tetragonal BaPbSn2O6 (P4/mmm)
functional: PBE+U
average electron effective mass: 0.23 m₀

tetragonal Ba2SnTiO6 (P4/mmm)
functional: MS2
remark: doubtful
average electron effective mass: 0.71 m₀